Q: What does transition-state theory on optB88-vdW//r2SCAN+rVV10 (no better than guessing on published processes) give for the initial uptake of tricarbonyl(trimethylenemethane)ruthenium after the inhibitor benzenethiol (100 Pa; a full layer wherever it stays) on clean Ru(0001) vs. SiOCH modelled as methylated a-SiO2 with 2.8 Si-CH3/nm² and 1.4 OH/nm² (precursor at 10 Pa) (remark: r2SCAN+rVV10 missed its lab check on sticking probabilities; first steps on ideal surfaces, not a film's selectivity; one patch of a glass that a learned potential made; the slab may have a lower form; this approach missed its lab check on selectivity; uptake on Ru(0001) is rough; uptake on SiOCH may be too low)?
A: The log10(R_Ru(0001)/R_SiOCH) for uptake at 150 °C is -0.1.